DFT results

Calculations on an In atom (bonded to 6 O at 2.06 to 2.44 Å) in amorphous In-Ga oxide (In:Ga = 2:1) (defect-free, quenched sample 7) with DFT-r2SCAN (remark: such values missed their lab check, which had only other elements; a learned potential made the glass) yield a ¹¹⁵In nuclear quadrupole coupling constant (C_Q) of -183 MHz and a quadrupolar asymmetry of 0.40.
Calculations on an In atom (bonded to 5 O and 1 H; to 5 O without the defect; 2.24 Å from the defect) at an O vacancy with one H 2.7 Å away (charge -1; as H on metal; the missing O was bonded to 1 In, 1 Ga and 1 Zn; the metals nearest to the vacant site are Ga at 1.6 Å, Zn at 1.7 Å, In at 2.3 Å, Zn at 3.2 Å and Zn at 3.7 Å) in amorphous In-Ga-Zn-O (In:Ga:Zn = 5:1:6) with LAK on r2SCAN geometries (remark: such values missed their lab check, which had only other elements; a learned potential made the glass; it may ionize in a larger cell; metals trap two of the electrons, and in HSE06 such forms are almost never as stable as charge +1) yield a ¹¹⁵In nuclear quadrupole coupling constant (C_Q) of 189 MHz.
Calculations on an In atom (bonded to 6 O; 3.60 Å from the defect) at an O vacancy holding one H (charge +1; as H on metal; the missing O was bonded to 4 In; nearest metals In at 1.9 Å, In at 2.2 Å, In at 2.2 Å, In at 2.7 Å and In at 3.4 Å) in amorphous In2O3 with DFT-r2SCAN (remark: such values missed their lab check, which had only other elements; a learned potential made the glass) yield a ¹¹⁵In nuclear quadrupole coupling constant (C_Q) of 301 MHz and a quadrupolar asymmetry of 0.43.
With DFT-r2SCAN, we obtain for an In atom (bonded to 5 O; 3.43 Å from the defect) at interstitial H (charge -1; as a hydroxyl; nearest metals Ga at 2.5 Å, In at 2.7 Å, In at 2.8 Å, In at 3.0 Å and Ga at 3.0 Å) in amorphous In-Ga-Zn oxide (In:Ga:Zn = 2:3:1) (remark: such values missed their lab check, which had only other elements; a learned potential made the glass; it may ionize in a larger cell; metals trap two of the electrons, and in HSE06 such forms are almost never as stable as charge +1) a ¹¹⁵In nuclear quadrupole coupling constant (C_Q) of -210 MHz and a quadrupolar asymmetry of 0.66.
Calculations on an In atom (bonded to 6 O at 2.05 to 2.29 Å) in amorphous oxide of In and Ga in the atomic ratio 1:1 (defect-free, melt-quenched sample 8) with HSE06 on r2SCAN geometries (remark: such values missed their lab check, which had only other elements; a learned potential made the glass) yield a ¹¹⁵In nuclear quadrupole coupling constant (C_Q) of 252 MHz.
Calculations on an In atom (bonded to 6 O; 2.48 Å from the defect) at interstitial H (charge +1; as a hydroxyl; nearest metals In at 2.5 Å, Zn at 2.5 Å, Zn at 2.5 Å, Ga at 2.8 Å and Zn at 3.1 Å) in amorphous InGaZnO4 with LAK on r2SCAN geometries (remark: such values missed their lab check, which had only other elements; a learned potential made the glass) yield a ¹¹⁵In nuclear quadrupole coupling constant (C_Q) of 256 MHz.
With DFT-r2SCAN, we obtain for an In atom (bonded to 5 O; 3.70 Å from the defect) at an O vacancy (charge 0; the missing O was bonded to 2 In, 1 Ga and 1 Zn; nearest metals Zn at 1.5 Å, Ga at 1.6 Å, In at 2.7 Å, In at 2.7 Å and Zn at 3.2 Å) in amorphous In-Ga-Zn oxide (In:Ga:Zn = 2:1:2) (remark: such values missed their lab check, which had only other elements; a learned potential made the glass) a ¹¹⁵In nuclear quadrupole coupling constant (C_Q) of 205 MHz and a quadrupolar asymmetry of 0.79.
Calculations on an In atom (bonded to 5 O; 2.96 Å from the defect) at an O vacancy with one H 3.7 Å away (charge +1; as H on metal; the missing O was bonded to 3 In and 2 Zn; the metals nearest to the vacant site are Zn at 2.2 Å, In at 2.2 Å, In at 2.3 Å, In at 2.5 Å and Zn at 2.5 Å) in amorphous In-Ga-Zn oxide (In:Ga:Zn = 2:1:3) with HSE06 on r2SCAN geometries (remark: such values missed their lab check, which had only other elements; a learned potential made the glass) yield a ¹¹⁵In nuclear quadrupole coupling constant (C_Q) of 156 MHz.
With DFT-r2SCAN, we obtain for an In atom (bonded to 5 O at 2.08 to 2.16 Å) in amorphous In-Ga-Zn-O (In:Ga:Zn = 3:2:1) (defect-free, melt-quenched sample 6) (remark: such values missed their lab check, which had only other elements; a learned potential made the glass) a ¹¹⁵In nuclear quadrupole coupling constant (C_Q) of -126 MHz and a quadrupolar asymmetry of 0.79.
Calculations on an In atom (bonded to 6 O; 3.48 Å from the defect) at an O vacancy holding one H (charge +1; as H on metal; the missing O was bonded to 3 In and 1 Ga; nearest metals In at 2.0 Å, In at 2.1 Å, Ga at 2.1 Å, In at 2.7 Å and Ga at 3.7 Å) in amorphous In-Ga oxide (In:Ga = 3:1) with DFT-r2SCAN (remark: such values missed their lab check, which had only other elements; a learned potential made the glass) yield a ¹¹⁵In nuclear quadrupole coupling constant (C_Q) of -151 MHz and a quadrupolar asymmetry of 0.73.
Calculations on an In atom (with a share of the trapped electrons; neighbours O at 2.13, 2.18, 2.19, 2.28 and 2.36 Å; nearest metal In at 2.92 Å; 2.16 Å from the defect) at an O vacancy (charge 0; the missing O was bonded to 4 In; nearest metals In at 1.9 Å, In at 2.2 Å, In at 2.3 Å, In at 2.7 Å and In at 3.9 Å) in amorphous In-Ga-Zn oxide (In:Ga:Zn = 4:1:1) with LAK on r2SCAN geometries (remark: such values missed their lab check, which had only other elements; a learned potential made the glass) yield a ¹¹⁵In nuclear quadrupole coupling constant (C_Q) of 206 MHz and a quadrupolar asymmetry of 0.49.
With DFT-r2SCAN, we obtain for an In atom (with a share of the trapped electrons; neighbours O at 2.12, 2.13, 2.14 and 2.24 Å; nearest metal Zn at 2.66 Å; 3.12 Å from the defect) at interstitial H (charge -1; as a hydroxyl; nearest metals In at 2.5 Å, In at 2.7 Å, In at 2.8 Å, In at 2.8 Å and In at 3.1 Å) in amorphous In-Zn oxide (In:Zn = 1:1) (remark: such values missed their lab check, which had only other elements; a learned potential made the glass; it may ionize in a larger cell; metals trap two of the electrons, and in HSE06 such forms are almost never as stable as charge +1) a ¹¹⁵In nuclear quadrupole coupling constant (C_Q) of -148 MHz and a quadrupolar asymmetry of 0.89.
Calculations on an In atom (bonded to 5 O at 2.07 to 2.27 Å) in amorphous In-Ga oxide (In:Ga = 1:2) (defect-free, quenched sample 7) with DFT-r2SCAN (remark: such values missed their lab check, which had only other elements; a learned potential made the glass) yield a ¹¹⁵In nuclear quadrupole coupling constant (C_Q) of 302 MHz and a quadrupolar asymmetry of 0.28.
Calculations on an In atom (bonded to 5 O; 3.28 Å from the defect) at interstitial H (charge +1; as a hydroxyl; nearest metals Zn at 2.3 Å, Zn at 2.4 Å, In at 2.7 Å, Zn at 2.9 Å and In at 2.9 Å) in amorphous oxide of In and Zn in the atomic ratio 2:1 with DFT-r2SCAN (remark: such values missed their lab check, which had only other elements; a learned potential made the glass) yield a ¹¹⁵In nuclear quadrupole coupling constant (C_Q) of 155 MHz and a quadrupolar asymmetry of 0.65.
With LAK on r2SCAN geometries, we obtain for an In atom (bonded to 6 O; 2.82 Å from the defect) at interstitial H (charge -1; as a hydroxyl; nearest metals Zn at 2.3 Å, Zn at 2.4 Å, In at 2.8 Å, Zn at 3.0 Å and In at 3.0 Å) in amorphous oxide of In and Zn in the atomic ratio 1:2 (remark: such values missed their lab check, which had only other elements; a learned potential made the glass; it may ionize in a larger cell; metals trap two of the electrons, and in HSE06 such forms are almost never as stable as charge +1) a ¹¹⁵In nuclear quadrupole coupling constant (C_Q) of 187 MHz.
With DFT-r2SCAN, we obtain for an In atom (bonded to 5 O and 1 H; to 5 O without the defect; 2.34 Å from the defect) at interstitial H (charge -1; as H on metal; nearest metals Ga at 1.6 Å, In at 2.3 Å, Ga at 3.0 Å, In at 3.1 Å and Ga at 3.2 Å) in amorphous In-Ga oxide (In:Ga = 1:5) (remark: such values missed their lab check, which had only other elements; a learned potential made the glass; usually not the lowest form at this charge) a ¹¹⁵In nuclear quadrupole coupling constant (C_Q) of 129 MHz and a quadrupolar asymmetry of 0.76.
Calculations on an In atom (neighbours O at 2.10, 2.17, 2.20 and 2.23 Å; H at 1.75 Å; nearest metal In at 3.02 Å; 1.75 Å from the defect) at an O vacancy holding one H (charge -1; as H on metal; the missing O was bonded to 4 In; nearest metals In at 1.9 Å, In at 2.0 Å, In at 2.3 Å, In at 2.9 Å and Zn at 3.7 Å) in amorphous In-Zn oxide (In:Zn = 5:1) with LAK on r2SCAN geometries (remark: such values missed their lab check, which had only other elements; a learned potential made the glass; it may ionize in a larger cell; metals trap two of the electrons, and in HSE06 such forms are almost never as stable as charge +1) yield a ¹¹⁵In nuclear quadrupole coupling constant (C_Q) of -400 MHz and a quadrupolar asymmetry of 0.32.
With HSE06 on r2SCAN geometries, we obtain for an In atom (bonded to 6 O at 2.10 to 2.28 Å) in amorphous In-Ga-Zn oxide (In:Ga:Zn = 3:1:1) (defect-free, quenched sample 7) (remark: such values missed their lab check, which had only other elements; a learned potential made the glass) a ¹¹⁵In nuclear quadrupole coupling constant (C_Q) of 197 MHz.
With DFT-r2SCAN, we obtain for an In atom (bonded to 5 O at 2.09 to 2.17 Å) in amorphous In-Ga-Zn-O (In:Ga:Zn = 10:1:1) (defect-free, melt-quenched sample 6) (remark: such values missed their lab check, which had only other elements; a learned potential made the glass) a ¹¹⁵In nuclear quadrupole coupling constant (C_Q) of -166 MHz and a quadrupolar asymmetry of 0.84.
Calculations on an In atom (bonded to 6 O; 2.49 Å from the defect) at interstitial H (charge -1; as a hydroxyl; nearest metals In at 2.5 Å, In at 2.5 Å, Zn at 2.5 Å, In at 2.6 Å and In at 2.7 Å) in amorphous In-Ga-Zn oxide (In:Ga:Zn = 5:1:3) with DFT-r2SCAN (remark: such values missed their lab check, which had only other elements; a learned potential made the glass; it may ionize in a larger cell; metals trap two of the electrons, and in HSE06 such forms are almost never as stable as charge +1; includes a lasting rearrangement of the glass) yield a ¹¹⁵In nuclear quadrupole coupling constant (C_Q) of 109 MHz and a quadrupolar asymmetry of 0.40.
With DFT-r2SCAN, we obtain for an In atom (bonded to 5 O; 3.99 Å from the defect) at an O vacancy holding two H (charge 0; as two H on metals; the missing O was bonded to 1 In, 1 Ga and 2 Zn; nearest metals Ga at 1.8 Å, Zn at 2.1 Å, In at 2.4 Å, Zn at 2.6 Å and Ga at 3.3 Å) in amorphous In-Ga-Zn oxide (In:Ga:Zn = 1:1:4) (remark: such values missed their lab check, which had only other elements; a learned potential made the glass) a ¹¹⁵In nuclear quadrupole coupling constant (C_Q) of 79 MHz and a quadrupolar asymmetry of 0.78.
With DFT-r2SCAN, we obtain for an In atom (bonded to 5 O; to 6 O without the defect; 2.40 Å from the defect) at an O vacancy (charge 0; the missing O was bonded to 1 In, 1 Ga and 2 Zn; nearest metals Ga at 1.5 Å, Zn at 1.7 Å, Zn at 2.1 Å, In at 2.4 Å and Zn at 3.4 Å) in amorphous In-Ga-Zn-O (In:Ga:Zn = 4:2:3) (remark: such values missed their lab check, which had only other elements; a learned potential made the glass) a ¹¹⁵In nuclear quadrupole coupling constant (C_Q) of 268 MHz and a quadrupolar asymmetry of 0.55.
With DFT-r2SCAN, we obtain for an In atom (bonded to 6 O; 2.50 Å from the defect) at interstitial H (charge -1; as a hydroxyl; nearest metals Ga at 2.4 Å, In at 2.5 Å, Ga at 2.7 Å, Zn at 2.7 Å and In at 2.7 Å) in amorphous In-Ga-Zn-O (In:Ga:Zn = 2:1:1) (remark: such values missed their lab check, which had only other elements; a learned potential made the glass; metals trap two of the electrons, and in HSE06 such forms are almost never as stable as charge +1; includes a lasting rearrangement of the glass) a ¹¹⁵In nuclear quadrupole coupling constant (C_Q) of -75 MHz and a quadrupolar asymmetry of 0.71.
With LAK on r2SCAN geometries, we obtain for an In atom (bonded to 5 O; 3.78 Å from the defect) at interstitial H (charge -1; as H on metal; nearest metals Ga at 1.6 Å, Ga at 2.0 Å, Ga at 2.9 Å, In at 3.0 Å and Zn at 3.3 Å) in amorphous In-Ga-Zn-O (In:Ga:Zn = 1:3:6) (remark: such values missed their lab check, which had only other elements; a learned potential made the glass; usually not the lowest form at this charge) a ¹¹⁵In nuclear quadrupole coupling constant (C_Q) of -148 MHz.